DFT results

When a surface Ru atom (bonded to 9 Ru, and to N of the adsorbate; 0.1 Å above the adsorbate-free surface's top heavy atom; one of 4 alike) beside reacted Sn(NMe2)4 (split into C6H18N3Sn (on Ru) and C2H6N (on Ru)) on pristine ruthenium (0001) substrate (surface coverage 0.99 nm⁻²) is calculated with RPBE ΔSCF on r²SCAN+rVV10 geometries (remark: its lab check passed, but had no case like this; other products may be lower), the core-level Ru 3d5/2 binding energy (from the Fermi level, calibrated to one measured line) is 279.80 eV and the core-level Ru 3d5/2 binding-energy shift (relative to the substrate's own line) is -0.20 eV. We ran RPBE ΔSCF on r²SCAN+rVV10 geometries on a Ru atom (bonded to 7 C, and to 2 Al of the surface) of intact adsorbed tricarbonyl(2,3-dimethylbutadiene)ruthenium on bare RuAl(110) (coverage 1.00 per nm²) (remark: its lab check passed, but had no case like this; its calibration, in a metal, may not carry over; at best metastable, as a reacted form is lower; less sure for a transition metal in a compound) and found that its core-level Ru 3d5/2 binding energy (from the Fermi level, calibrated to one measured line) is 280.27 eV.